compound, space group, system, theory, remark, result
vanadium molybdenum nitride VMoN2, #187, "Sb substitutional on vanadium (Sb_V), 1 in every 9 substituted", r2SCAN, -, ΔE_sub 7.15 eV
lithium tin bismuth telluride LiSn3BiTe5, #160, "(11-20) surface, thickness t = 6.6 Å", r2SCAN, -, electron affinity (EA) 4.34 eV
Ta-Ir compound Ta4Ir5, #139, -, HSE06, -, calculated E_g 0.00 eV
RbBS2, -, "(11-20) film, about 8 Å thick, with Na for the outermost Rb", sX-LDA, -, electron affinity (EA) 2.13 eV
cesium lanthanum lutetium sulfide Cs2LaLuS4, #164, "Hf substitutional on La (Hf_La), 1 in every 4 substituted", DD-r2SCANH, "doubtful: the k-mesh, or the interpolation on it, may be too coarse", calculated largest E_g near the Fermi energy 2.748 eV
BaSrPtO3, C2/m, "(100) surface, 12.9 Å film", r2SCAN, -, electron affinity (EA) 1.32 eV
lithium magnesium tin selenide Li2MgSnSe4, #7, -, PBEsol, -, m_h* (harmonic average over directions) 0.554 m_0
Ca3Mg7Zn2, C2/m, "neutral H interstitial, 36-atom cell, from the pure elements", PBEsol, "doubtful: the cell, or its vacuum, may be too small for this result", E_form -0.47 eV
sodium iron fluoride Na3FeF6, #14, "neutral F monovacancy (V_F) (site 1 of 3), 40 atoms per supercell", HISS, -, calculated energy gap between occupied and unoccupied states 1.026 eV; cell spin magnetic moment 19 μB; highest spin moment of any atom 4.324 μB
magnesium lead tin sulfide MgPbSnS3, #156, "neutral Mg monovacancy (V_Mg), 24 atoms per supercell", r2SCANh, -, calculated largest E_g near the Fermi energy 1.192 eV; calculated energy gap between occupied and unoccupied states 1.192 eV
W-Mo compound W5Mo7, #12, "Mn substitutional on W (Mn_W) (next to 6 Mo and 2 W), 1 in every 15 substituted", r2SCAN, doubtful, cell spin magnetic moment 2.905 μB
δ-AuSn, #194, "Mo substitutional on Au (Mo_Au), 1 in every 16 substituted", PET-OMat-S (machine-learned potential), -, ΔE_sub 1.75 eV
CoAgCu5, I4mm, -, r2SCAN, -, density of states N(E) averaged over approximately E_F ± 0.4 eV 0.405 states/eV per atom; spin polarization P close to the Fermi level -35.34 %; highest spin moment of any atom 1.927 μB
Ta6Mo, R-3m, "Zr substituting for Ta (next to 3 Mo and 11 Ta), 1 in 24", HSE06, -, density of states N(E) averaged over approximately E_F ± 0.4 eV 0.930 states/eV per atom
TaWMo3, I4mm, -, SevenNet-0 (machine-learned potential), -, G_VRH 23.77 GPa; VRH Young's modulus 69.00 GPa; single-crystal elastic constant C11 298.0 GPa; single-crystal elastic constant C12 221.9 GPa; single-crystal elastic constant C13 207.6 GPa; single-crystal elastic constant C33 264.6 GPa
ZnGaAlSe3Te, #1, "neutral Zn antisite on the Ga site (Zn_Ga), 35-atom host supercell, chemical potentials taken from the elemental phases", MACE-MPA-0 (machine-learned potential), -, E_form 0.30 eV